Calculated properties

[r2SCAN] MnSi2 in Fddd, no. 70: B0 = 169 GPa
[r2SCAN+rVV10] SnGe2Sb in R-3m, no. 166: formation energy from the elements = 0.06 eV/atom
[r2SCAN+rVV10] Bi15Mn7Ca38N15 in P4/mmm, no. 123: largest atomic magnetic moment = 3.70 μ_B, saturation magnetization = 0.00 T, ferromagnetic stabilization energy relative to the lowest competing magnetic order = -208 meV per magnetic atom
[r2SCAN+rVV10] IrAsO4 in P21/c, no. 14: formation energy from the elements = -1.08 eV/atom
[r2SCAN+rVV10] P4S3 in R3m: shear modulus G = 8 GPa, Young's modulus of elasticity = 19 GPa
[r2SCAN] ZnYON in P3m1, no. 156: shear modulus G = 75 GPa, Young's modulus of elasticity = 192 GPa
[r2SCAN+rVV10, by a search for non-collinear orders] MnSc2O5H in P1, no. 1: M_tot (noncollinear) = 0.00 μB per formula unit
[r2SCAN] Cr3Nb3C in Fd-3m, no. 227: total magnetic moment per atom = 0.00 μ_B/atom
[r2SCAN+U] CuGdO3 in R-3c, no. 167: shear modulus G = 75 GPa, Young's modulus of elasticity = 198 GPa
[r2SCAN+rVV10] CuTiO5Se in P-1, no. 2: formation energy from the elements = -1.71 eV/atom
[r2SCAN] Mn8Ti3Sc in R3m, no. 160: total magnetic moment per atom = 0.62 μ_B/atom
[r2SCAN+rVV10] Si3BP5 in P-4, no. 81: crystallographic density Dx = 2.71 g/cm³, formation energy with respect to competing phases = 80 meV atom⁻¹, atomization energy per atom = 4.44 eV/atom, total density of states (TDOS) at EF = 0.04 per eV per atom
[r2SCAN+rVV10] TeS2 in P21212, no. 18: total magnetic moment per atom = 0.00 μ_B/atom
[DD-r2SCANH with spin-orbit coupling] NaNbO3 in Pna21: difference between the lowest direct and fundamental band gaps (E_dir − Eg) in DD-r2SCANH = 0.00 eV
[the learned potential PET-MAD, at its own relaxed structure and not DFT's] Ir5O8 in P21/c, no. 14: volume after relaxation with a machine learning potential = 11.01 Å³ per atom, formation energy from a machine learning potential at its own optimized geometries = -0.674 eV/atom, ML-potential decomposition energy (negative if stable, all structures relaxed with the same potential) = 200 meV atom⁻¹
[PBEsol+DMFT at 600 K, paramagnetic] Th2FeN4 in I4/mmm, no. 139, double counting: following, bands: pbesol, kelvin: 600: paramagnetic DMFT band gap = 0.0 eV, m*/m_DFT from DMFT = 2.70, DMFT electronic specific heat coefficient per formula unit = 38.3 mJ/(mol K²), largest PM-state long-lived site magnetic moment along one axis calculated with DMFT = 1.31 μ_B, largest equal-time local moment ⟨m_z²⟩^(1/2) from dynamical mean-field theory (DMFT) = 2.06 μ_B